Q: What does transition-state theory on optB88-vdW//r2SCAN+rVV10 (no better than guessing on published processes) give for the initial uptake of HfCl4 after the inhibitor aniline (100 Pa; a layer with a one-molecule gap in each cell wherever it stays) on disordered RuO2 layer on Ru(0001), with 3.8 OH per nm² (a model of ruthenium's native oxide) versus amorphous SiO2 with 4.1 OH per nm² (P_prec = 10 Pa) (remark: r2SCAN+rVV10 missed its lab check on sticking probabilities; first steps on ideal surfaces, not a film's selectivity; one patch of a glass that a learned potential made; the slab has a lower form; this approach missed its lab check on selectivity; uptake on oxidised Ru may be too high)?
A: The log10(rate on oxidised Ru / rate on SiO2) at 250 °C is 0.0 and the log10(rate on oxidised Ru / rate on SiO2) at 350 °C is 0.1.